Computed values

With r2SCAN+rVV10, we obtain for the etch step (*O)3Si(OH) + HCl(g) → (*O)2SiCl(OH) + *OH (HCl breaking the Si-O back bond) on amorphous SiO2 bearing 2.1 trimethylsiloxy groups and 2.1 OH groups per nm² (initial d(Si-O) = 1.61, 1.61, 1.62, 1.65 Å at the reacting Si, 1.65 Å bond broken, cell area 1.45 nm²) (remark: one patch of a glass that a learned potential made; one site of one small amorphous model; the reference surface relaxed to a lower form; charges from the smooth valence density) a Bader charge on the reacting O in the TS of -1.54 e, a Bader charge on the reacting Si in the TS of 3.16 e, a Bader charge on the reacting Cl in the TS of -0.71 e and a Bader charge on the reacting H in the TS of 0.67 e.